Calculated properties

According to r²SCAN, Ru3Pt on amorphous ZrO2 (remark: a learned potential made the glass) has a work function of the separated electrode of 4.696 eV and a work of separation with slabs frozen at the interface geometry of 1.890 J/m2.
According to r²SCAN, FeTi on amorphous Al2O3 (remark: a learned potential made the glass) has a work function of the separated electrode of 3.319 eV and a work of separation with slabs frozen at the interface geometry of 3.143 J/m2.
At the r²SCAN level, the crystalline Zr3MoN4/HfO2 interface, with 2 O/nm² at the interface (remark: a learned potential made the glass) shows a work function of the separated electrode of 4.783 eV and a work of separation with slabs frozen at the interface geometry of 3.976 J/m2.
At the r²SCAN level, crystalline ScTiN2 on amorphous HfO2 with 7 O/nm² between them (remark: a learned potential made the glass) shows a work function of the separated electrode of 5.329 eV.
According to r²SCAN, W3Mo on amorphous HfO2 (remark: a learned potential made the glass) has a work function of the separated electrode of 4.196 eV and a work of separation with slabs frozen at the interface geometry of 2.763 J/m2.
According to r²SCAN, the crystalline Hf3TaC4/Al2O3 interface, with 2 O/nm² at the interface (remark: a learned potential made the glass) has a work function of the separated electrode of 5.385 eV and a work of separation with slabs frozen at the interface geometry of 3.149 J/m2.
According to r²SCAN, the crystalline Nb3WC4/ZrO2 interface, with 4.5 O/nm² at the interface (remark: a learned potential made the glass) has a work function of the separated electrode of 5.248 eV.
At the r²SCAN level, crystalline Ru3Ni on amorphous ZrO2 with 2 O/nm² between them (remark: a learned potential made the glass) shows a work function of the separated electrode of 5.551 eV.
According to r²SCAN, the BaNb/HfO2 interface (remark: a learned potential made the glass) has a work function of the separated electrode of 2.404 eV and a work of separation with slabs frozen at the interface geometry of 2.346 J/m2.
At the r²SCAN level, the largely disordered Ru3Pb/Al2O3 interface, with 4.5 O/nm² at the interface (remark: a learned potential made the glass) shows a work function of the separated electrode of 4.717 eV.
According to r²SCAN, the MoSc/Al2O3 interface (remark: a learned potential made the glass) has a work function of the separated electrode of 3.093 eV and a work of separation with slabs frozen at the interface geometry of 3.936 J/m2.
According to r²SCAN, the crystalline AlTi/Al2O3 interface, with 4.5 O/nm² at the interface (remark: a learned potential made the glass) has a work function of the separated electrode of 4.095 eV and a work of separation with slabs frozen at the interface geometry of 1.985 J/m2.
At the r²SCAN level, the crystalline Al3Re/ZrO2 interface (remark: a learned potential made the glass) shows a work function of the separated electrode of 4.286 eV and a work of separation with slabs frozen at the interface geometry of 2.644 J/m2.
According to r²SCAN, the largely disordered CaSr/ZrO2 interface (remark: a learned potential made the glass) has a work function of the separated electrode of 2.772 eV and a work of separation with slabs frozen at the interface geometry of 3.717 J/m2.
At the r²SCAN level, the largely disordered Be3Pd/HfO2 interface, with 7 O/nm² at the interface (remark: a learned potential made the glass) shows a work function of the separated electrode of 4.130 eV.
According to r²SCAN, the Mo3Zn/HfO2 interface (remark: a learned potential made the glass) has a work function of the separated electrode of 4.046 eV and a work of separation with slabs frozen at the interface geometry of 1.768 J/m2.